Calculated properties

crystal, case, theory, remark, ¹⁷O quadrupolar coupling constant C_Q [MHz]
low-density non-crystalline InGaZnO4 (mass density 5.24 g/cm³), "O atom (bonded to 2 In and 1 Ga at 1.82 to 2.18 Å), defect-free, melt-quenched sample 4", r²SCAN with semicore states, "such values missed their lab check; a learned potential made the glass; the sign means little, as η is near 1", 4.92